Task: estimate the r²SCAN+rVV10 result for Ag2 Te3 Zr1 (C2/m).
Answer: density 6.84 g/cm³, energy above competing phases 6 meV/atom and cohesive energy 3.84 eV/atom

Q: What does r²SCAN+U give for the oxygen self-interstitial in Mn3 Ni34 O40 (I4/mmm)?
A: The binding energy of one added O atom is -1.87 eV, the volume that one added O atom takes up is 10.0 Å³, the change of the cell's net moment with one O atom added is 0.00 μB and the size of the change of volume on adding one O atom is 10.05 Å³.

Task: estimate the r²SCAN result for the (213) face of Fe1 Ge1 Re2 (I-4m2).
Answer: surface energy 1.62 J/m2

Task: estimate the r²SCAN result for Pd2ZrIn (Fm-3m) (no spin).
Answer: formation energy -0.75 eV/atom

Task: estimate the r²SCAN result for the (010) face of MgCrO4 (magnesium chromate) (Cmcm) (spin-unpolarized).
Answer: surface energy 0.70 J/m2

Q: What does r²SCAN give for the (001) face of B1 Ni1 V1 (Pnma) (spin-unpolarized)?
A: The work function is 4.01 eV.

Task: estimate the GGA-PBEsol result for the (112) face of Ag1 Pt5 Si1 (P4/mmm).
Answer: surface energy 1.65 J/m2

Task: estimate the GGA-PBEsol result for the (411) face of La4 Sb3 (I-43d).
Answer: surface energy 0.96 J/m2